Compound & System & Functional & Remark & Result \\
\hline
hydroxylated (0001) surface of α-Al2O3 at a bridging OH coverage of 15.3 nm⁻² & band of the bend of OH bonded to two Al (the highest in wavenumber of 3 such; one mode per cell) at the reacting site after the step O-H* + SiMe3(NMe2) → O-SiMe3* + HNMe2, 1.4 nm² surface cell & PBEsol & not checked against measurements; the product may have lower forms & per-cell infrared absorption intensity for light polarized normal to the surface 0.9 km/mol \\
H–I bond cleavage in HI* to form H* and I* on Ni-terminated δ-Ni2Si(100) (axis convention b < a < c) & - & harmonic transition-state theory on RPBE//rev-vdW-DF2 & the saddle is mainly another motion than the bond's breaking & log10(k1/s⁻¹), forward step, T = 200 °C 11.5; log10(k1/s⁻¹), forward step, T = 300 °C 11.6; log10(k1/s⁻¹), forward step, T = 400 °C 11.7; log10 of the site-normalized backward rate constant in s⁻¹ at unit coverages, 300 °C 0.5; log10 of the reactive sticking coefficient at 300 °C -0.6 \\